DFT results

| formula | symmetry | system | functional | r2SCAN Ziman electron-phonon resistivity at 77 K, SOC-corrected where applicable [micro-ohm cm] |
|---|---|---|---|---|
| HfTe | P4/nmm | - | the Boltzmann equation for a metal (r2SCAN, scaled by Ziman's formula, with PBEsol's spin-orbit correction) | 22.74 |
| Sc5OsZn4 | R-3m | spin-orbit: if heavy | the Boltzmann equation for a metal (r2SCAN, scaled by Ziman's formula, with PBEsol's spin-orbit correction) | 4.70 |
| YSn2 | Cmcm | spin-orbit: if heavy | the Boltzmann equation for a metal (r2SCAN, scaled by Ziman's formula, with PBEsol's spin-orbit correction) | 4.38 |
| Hf3Tc2In | P4/mmm | - | the Boltzmann equation for a metal (r2SCAN, scaled by Ziman's formula, with PBEsol's spin-orbit correction) | 3.88 |